Calculated properties

When B4N3Sb [C2/m] is calculated with rVV10, the mean bond length between the Sb site and its 3 nearest neighbours is 2.484 Å. We ran GGA-PBE on Si5GeSb8 [Cc] and found that its mean bond length between the Sb site and its 3 nearest neighbours is 2.680 Å.